CuCoCl3Br (space group P1) by DFT-PBEsol → density of states within about 0.4 eV of the Fermi level 0.679 states/eV per atom, largest spin moment on one atom 2.465 μB
ordered Ba0.75Sr0.25O (space group Cmmm) by TPSS → calculated smallest direct gap 2.125 eV